| Compound | Space group | Functional | Remark | Result |
|---|---|---|---|---|
| La4MgMo2O12 | P-1, #2 | HSE06 | - | computed band gap E_g 1.93 eV |
| Cs2Tl3Br5 | C2/m, #12 | r2SCAN+rVV10 | - | nearest-neighbour Tl–Br distance 3.20 Å; nearest-neighbour Cs–Br distance 3.62 Å |
| PrAg2Si2 | I4/mmm, #139 | r2SCAN | metallic, and in good metals electrons carry most of the heat | K/μ 1.66; compressional wave velocity 5.07 km s⁻¹; shear wave velocity 2.93 km s⁻¹; average sound velocity 3.25 km s⁻¹; θ_D 361 K; lower limit of lattice thermal conductivity 0.84 W/(m K) |
| InTa(PO4)2 | C2/m, #12 | r2SCAN | - | formation energy per atom -2.42 eV/atom |
| RbThSe2Cl | P21/m | r2SCAN+rVV10 shifted to the HSE06 gap | - | refractive index at 589 nm in a direction 6° from the a axis 2.06; 589 nm index of refraction with vibration direction nearly normal to (001) 2.18; b-axis refractive index at 589 nm 2.36 |
| Zn2Ga4Al3 | P3m1, #156 | r2SCAN | - | ε′(633 nm) -59; imaginary part of the dielectric function at 633 nm 12 |
| ordered Sr0.75Ca0.25Au | Im-3m, #229 | r2SCAN | - | color coordinate L* 71; a* (CIELAB colour) 14; b* coordinate in CIELAB colour space 24; colour coordinate C* (CIELAB) 28 |
| Sc2Ni | P-62m, #189 | r2SCAN | - | Sc 3d orbital occupancy per atom 1.9; scandium 3d band centre (filled states only, Fermi level at zero) -1.43 eV; Ni 3d orbital occupancy per atom 8.9; nickel 3d band centre (filled states only, Fermi level at zero) -2.05 eV |
| VHI4 | C2/c | r2SCAN+U+rVV10 | - | nearest-neighbour H–I distance 1.92 Å; nearest-neighbour V–I distance 2.74 Å |
| Zr5Rh4Zn | P4/mmm, #123 | r2SCAN | - | Zr 4d orbital occupancy per atom 3.0; zirconium 4d band centre (filled states only, Fermi level at zero) -2.76 eV; Rh 4d orbital occupancy per atom 8.3; rhodium 4d band centre (filled states only, Fermi level at zero) -3.24 eV; Zn 3d orbital occupancy per atom 9.9; zinc 3d band centre (filled states only, Fermi level at zero) -7.52 eV |
| Mn3CoSi | P2_13, #198 | r2SCAN | - | compression modulus 131 GPa |
| barium hexafluororhodate(IV) (BaRhF6) | R-3, #148 | r2SCAN | - | nearest-neighbour Rh–F distance 1.91 Å; nearest-neighbour Ba–F distance 2.67 Å |